Computed values

| crystal | space group | theory | cell volume per atom [Å^3/atom] |
|---|---|---|---|
| Ga3Sc5 | P63/mcm | GGA-PBE | 21.2 |
| elpasolite cesium sodium lanthanum chloride | - | r²SCAN | 33.4 |
| La2Ti4O11 | C2/m | r2SCAN+U | 12.4 |
| WBiLuO6 | Pc | HSE | 13.3 |